{"formula": "SnMg₂La₃", "sg": "#65", "xc": "r2SCAN meta-GGA", "nearest neighbours (La–Sn) [Å]": 3.38, "nearest neighbours (La–Mg) [Å]": 3.41}
{"formula": "C₁₁H₂₀Cl₂GeN₂", "sg": "#9", "xc": "r²SCAN+rVV10", "distance to the next valence band [eV]": 0.00}
{"formula": "C₂₄H₂₆Cl₂CoN₄O₁₆", "sg": "#2", "xc": "r²SCAN+rVV10", "shear modulus [GPa]": 5.8, "Young's modulus [GPa]": 15.6, "Poisson ratio": 0.34, "density [g/cm³]": 1.81, "hydrostatic bulk modulus [GPa]": 14.7, "universal anisotropy index": 5.4}
{"formula": "CuMgCa", "sg": "#63", "xc": "r2SCAN meta-GGA", "formation energy [eV/atom]": -0.09}
{"formula": "NbAuK₂Se₄", "sg": "#70", "xc": "r²SCAN+rVV10", "energy above hull [meV/atom]": 10, "cohesive energy [eV/atom]": 3.91, "density [g/cm³]": 4.85, "formation energy with spin-orbit coupling [eV/atom]": -1.008}
{"formula": "CdGd₂S₄", "sg": "#227", "xc": "HSE06 hybrid DFT", "calculated band gap [eV]": 2.00}
{"formula": "TaURbO₆", "sg": "#74", "xc": "r²SCAN shifted to the HSE06 gap + SOC", "refractive index at 589 nm (along a)": 2.04, "refractive index at 589 nm (along b)": 2.03, "refractive index at 589 nm (along c)": 2.02}
{"formula": "UMgLi₂Te₄", "sg": "#10", "xc": "HSE06 hybrid DFT", "calculated band gap [eV]": 1.61}